First-principles data

rev-vdW-DF2 predicts that rhombohedral Bi2TeS2 [R-3m, no. 166] has a formation enthalpy of -0.34 eV/atom.
r²SCAN gives trigonal Sr3Ga3Ge2SbO14 [P321, no. 150] an average volume per atom of 13.6 Å3/atom.